With PBE+D3, we obtain for tetragonal ordered InP0.5Sb0.5 (space group P-4m2, #115) (P-4m2 atomic arrangement with 50% mixed pairs) (remark: doubtful: it includes the strain energy of another functional's geometry) a relative energy E_rel (reference: Pmm2 ordering) of -0.047 meV per atom.
With PBE, we obtain for monoclinic ordered Ga1.5Al0.5O3 (space group Cm, #8) (ε_[010] = -1.6%, uniaxial) a lattice parameter a of 12.41 Å, a lattice constant b of 2.991 Å, a unit-cell parameter c of 5.836 Å, a ρ of 5.246 g/cm^3, an average nearest-neighbour interatomic distance of 1.876 Å and a minimum distance from O to its nearest neighbors of 1.850 Å.